SevenNet-l3i5 (machine-learned potential) predicts that Li2MnTa3O8 (R3m) (+3% uniaxial strain along [0001]) has a volume per atom of 12 A^3/atom.